Compound; System; Method; Remark; lg(k_des/s⁻¹) at T = 200 °C; lg(k_des/s⁻¹) at T = 300 °C; lg(k_des/s⁻¹) at T = 400 °C
BH2N(CH3)2 adsorbed on the Mo(321) surface; -; detailed balance with unit sticking on rev-vdW-DF2; this method missed its lab check on binding energies; -7.0; -2.7; 0.3
cyclo-C(CH2)CHCHCHCH adsorbed on Rh(211); -; detailed balance with unit sticking on optB88-vdW//rev-vdW-DF2; the same calculation in rev-vdW-DF2 missed its lab check on binding energies; -19.4; -12.8; -8.3
Zn(C2H5)(acac)(ads) on Co(0001); acac: acetylacetonate; detailed balance with unit sticking on r2SCAN+rVV10//rev-vdW-DF2; "the same calculation in rev-vdW-DF2 missed its lab check on binding energies; a bond is so stretched that an adsorbate may be little more than its pieces; some starts fell apart, so it may be short-lived"; -1.4; 2.2; 4.6
SiF2 on the Si-terminated (111) surface of CoSi2; -; detailed balance with unit sticking on rev-vdW-DF2; this method missed its lab check on binding energies; -3.6; 0.0; 2.4
NiSi(111) slab, Ni/Si-terminated, with adsorbed atomic F; -; detailed balance with unit sticking on RPBE//rev-vdW-DF2; the same calculation in rev-vdW-DF2 missed its lab check on binding energies; -40.4; -30.8; -24.1
SiI3OC(CH3)(CHC(CH3)(O)) adsorbed on Ru/Si-terminated CsCl-type RuSi(110); -; detailed balance with unit sticking on r2SCAN+rVV10//rev-vdW-DF2; "the same calculation in rev-vdW-DF2 missed its lab check on binding energies; a lower, chelated state may have been missed"; 1.9; 5.1; 7.3
surface-bound SiH3CH3 on silicon-terminated tetragonal MoSi2(112); -; detailed balance with unit sticking on rev-vdW-DF2; this method missed its lab check on binding energies; 11.8; 12.2; 12.4
O2 adsorbed on the Ru(10-11) surface; -; detailed balance with unit sticking on RPBE//rev-vdW-DF2; "the same calculation in rev-vdW-DF2 missed its lab check on binding energies; some starts fell apart, so it may be short-lived"; -2.1; 1.1; 3.3
C2H2 adsorbate on a Sc/Si-terminated ScSi(010) slab (bulk axes c < a < b); -; detailed balance with unit sticking on RPBE//rev-vdW-DF2; "the same calculation in rev-vdW-DF2 missed its lab check on binding energies; the program warned about an electronic state"; 2.6; 5.1; 6.9
BH3 adsorbed on the Ir(211) surface; -; detailed balance with unit sticking on rev-vdW-DF2; "this method missed its lab check on binding energies; some starts fell apart, so it may be short-lived"; -9.8; -5.3; -2.1
Al(CH3)3 on the Al-terminated (110) surface of Al3Ti; -; detailed balance with unit sticking on rev-vdW-DF2; "this method missed its lab check on binding energies; some starts fell apart, so it may be short-lived"; 8.8; 10.4; 11.5
adsorbed AlCl on Al/Sc-terminated Al3Sc(111); -; detailed balance with unit sticking on r2SCAN+rVV10//rev-vdW-DF2; the same calculation in rev-vdW-DF2 missed its lab check on binding energies; -10.4; -5.9; -2.7
SiH4 adsorbed on C49 TiSi2(021) with Si termination (a < c < b setting); -; detailed balance with unit sticking on rev-vdW-DF2; this method missed its lab check on binding energies; 13.2; 13.4; 13.5
surface-bound SiCl3CH3 on silicon-terminated tetragonal WSi2(112); -; detailed balance with unit sticking on rev-vdW-DF2; this method missed its lab check on binding energies; 12.0; 12.6; 13.0
Al(hfac)I2 adsorbed on Al-terminated θ-CuAl2(001); hfac: hexafluoroacetylacetonate; detailed balance with unit sticking on optB88-vdW//rev-vdW-DF2; "the same calculation in rev-vdW-DF2 missed its lab check on binding energies; an adsorbate has partly split; some starts fell apart, so it may be short-lived"; -15.2; -9.3; -5.1
MoOI2 on the Si-terminated (110) surface of Mo3Si; -; detailed balance with unit sticking on optB88-vdW//rev-vdW-DF2; the same calculation in rev-vdW-DF2 missed its lab check on binding energies; -29.0; -20.6; -14.7
single-atom Zn adsorbate on the W(110) facet; -; detailed balance with unit sticking on RPBE//rev-vdW-DF2; the same calculation in rev-vdW-DF2 missed its lab check on binding energies; 2.0; 4.0; 5.5
adsorbed CH3NH2 on Al/Co-terminated CoAl(110); -; detailed balance with unit sticking on r2SCAN+rVV10//rev-vdW-DF2; "the same calculation in rev-vdW-DF2 missed its lab check on binding energies; the slab's lower magnetic state isn't used"; 4.0; 6.2; 7.7
N2 on the Al-terminated (100) surface of RuAl; -; detailed balance with unit sticking on rev-vdW-DF2; this method missed its lab check on binding energies; 9.8; 11.1; 11.9
cyclo[CH(SiI3)CHCHCHCH] adsorbed on Si-terminated NiSi2(111); -; detailed balance with unit sticking on rev-vdW-DF2; this method missed its lab check on binding energies; 2.6; 5.6; 7.7